compound	symmetry	system	theory	net magnetization [Bohr magnetons per atom]
HfV3N4	P4/mmm	fixed HfTi3N4 cell	DFT (r2SCAN)	0.62